First-principles data

r2SCAN meta-GGA gives a Zn atom (bonded to 5 O; 3.92 Å from the defect) at an O vacancy holding two H (charge 0; as two H on metals; the missing O was bonded to 3 Ga and 1 Zn; nearest metals Ga at 1.7 Å, Ga at 2.0 Å, Ga at 2.4 Å, Zn at 2.7 Å and Ga at 3.5 Å) in amorphous mixed oxide of indium, gallium and zinc in the atomic proportions 1:4:1 (remark: such values missed their lab check; a learned potential made the glass; the sign means little, as η is near 1) a quadrupole coupling C_Q of ⁶⁷Zn of -16.4 MHz and a field-gradient asymmetry η of 0.98. PBEsol ΔSCF on r2SCAN+rVV10 geometries gives a Mo atom (bonded to 5 Cl, and to 2 Si and 2 Ti of the surface) of intact adsorbed MoCl5 on bare TiSi₂ (001) substrate (C54 phase) (adsorbed at a surface density of 0.64 × 10¹⁴ per cm²) (remark: its lab check passed, but had no case like this; the thin slab distorts; the surface is metastable, as it has a lower form; its calibration, in a metal, may not carry over; at best metastable, as a reacted form is lower; about the mean of a spin-split line; less sure for a transition metal in a compound) a core-level Mo 3d5/2 binding energy (from the Fermi level, calibrated to one measured line) of 228.08 eV. HSE06 hybrid DFT gives Ga vacancy (V_Ga) near the heterojunction of pseudomorphic Al₀.₂₅Ga₀.₇₅N with GaN(0001) (1.6-Å depth in GaN relative to interface 2, (0001̄) (N-polar) GaN face adjoining Al₀.₂₅Ga₀.₇₅N, bonded to 4 N atoms) (remark: one site in one model; a broken-symmetry spin state) a net spin moment (charge state +1) of 0.00 μB, a shortest distance across the vacancy, N-N (charge state +1) of 3.59 Å and a largest Hirshfeld spin of one atom, on N (charge state +1) of 0.76 μB. rev-vdW-DF2 predicts that Ta(CH₃OH)(CH₃O)₃(NH) adsorbed on the N-terminated (101̄1) surface of ε-TaN has a Ta-N bond length within the adsorbate of 2.03 Å. ωB97M-V//ωB97X-D3(BJ) predicts that gaseous Fe(CO)4(NMe3)⁺ (cation of: tetracarbonyl(trimethylamine)iron) has a ground-state spin multiplicity of 2. HISS predicts that an interstitial O atom near the interface of SiO₂ with GaN(11̄00) (5.4 Å into the GaN from interface 1, bonded to 4 Ga at charge +2, bonded to 1 Ga + 1 N at charge 0, Fermi level at the VBM of GaN, against O2 molecules) (remark: one site in one model; includes a wider rearrangement of the stack; the defect moves or rebonds away from this site; not checked against measurements) has a formation energy (charge +2) of -1.85 eV and a formation energy (charge +1) of -0.26 eV. PBEsol ΔSCF on r2SCAN geometries gives Ge on Al's site next to Sc on Al's site in wurtzite AlN (P63mc) (charge +1, atom: N with 1 Ge at 1.85 Å, 2 Al at 1.89 to 1.91 Å and 1 Sc at 2.08 Å, 1.8 Å from the defect) (remark: such values missed their lab check) a core-level N 1s binding-energy shift (relative to the perfect crystal) of 0.84 eV. r2SCAN with half a core hole gives an O atom (neighbours Ga at 1.89 Å (which has 4 O), In at 2.06 Å (5 O), In at 2.16 Å (6 O)) in amorphous InGaZnO4 of low density (5.53 g/cm³) (defect-free, quenched sample 6, 1 eV broadening, energy scale calibrated to ZnO's measured peak) (remark: such values missed their lab check; a learned potential made the glass) an onset of the O K-edge absorption (where the cross-section reaches 0.25 Mb) of 531.56 eV, a centroid of the O K-edge absorption (over 528 to 548 eV) of 538.52 eV, a peak energy of the O K-edge absorption (1st of 3 peaks) of 533.7 eV, a peak energy of the O K-edge absorption (2nd of 3 peaks) of 536.9 eV and a peak energy of the O K-edge absorption (3rd of 3 peaks) of 545.4 eV. harmonic transition-state theory on rev-vdW-DF2 gives CH₃CH₂OH* → CH₃CHOH* + H* on Ru(0001) at a p-cymene precoverage of 0.6 nm⁻² (1.59 nm² cell, cymene: p-cymene) (remark: this method missed its lab check on clean surfaces' barriers; any barrier to entering the layer is left out) a log10 of the reaction probability per collision from the gas (300 °C, if the layer doesn't block it) of -2.5. ωB97M-V//ωB97X-D3(BJ) predicts that the gas-phase dissociation Pd(OH)(Me-amd)⁻ → Pd(OH)⁻ + Me-amd (Me-amd: N,N'-dimethylacetamidinato) (remark: not checked against measurements) has a dissociation energy at 0 K of 2.84 eV. HSE06 on r2SCAN geometries predicts that an In atom (bonded to 6 O at 2.11 to 2.40 Å) in non-crystalline In-Zn oxide of metal composition In:Zn = 2:1 (pristine, quenched model 7) (remark: such values missed their lab check, which had only other elements; a learned potential made the glass) has a quadrupole coupling C_Q of ¹¹⁵In of -150 MHz. HSE06 hybrid DFT predicts that the Ca-vacancy pair (Ca_Ga–Va_O) in β-gallium oxide (charge +2, spin 1/2, on the Ga site with 4 O at a mean 1.84 Å and the O site with 3 Ga at a mean 1.91 Å, about C1 symmetry, nucleus: Ca with 5 O at 2.10 to 2.71 Å, part of the defect, 2.34 Å from the atom with the most spin) (remark: the isotropic part lacks core polarization) has an isotropic ⁴³Ca hyperfine coupling a of 3.07 MHz and an axial ⁴³Ca hyperfine coupling b (A∥ = a + 2b) of -0.16 MHz.